Computed values

We ran r2SCAN on orthorhombic Al2 Cu7 Zn2 (Imm2, no. 44) and found that its ρλ product along the least favorable axis is 15.4 ×10⁻¹⁶ Ω m².
When tetragonal Ir3 Rh1 Sn4 Sr2 (P-4m2, no. 115) is calculated with r2SCAN, the reflectivity (450 nm) is 49 %, the reflectivity (550 nm) is 55 %, the reflectivity (633 nm) is 59 % and the reflectivity (650 nm) is 61 %.
We ran r2SCAN on orthorhombic Ga2 Pd5 Y1 (Immm, no. 71) and found that its interband ε2 at 3 eV is 9.7 and its interband ε2 at 5 eV is 5.4.
We ran r2SCAN on orthorhombic Ni1 Sc2 Y1 (Pnma, no. 62) and found that its enthalpy of formation is -0.23 eV per atom.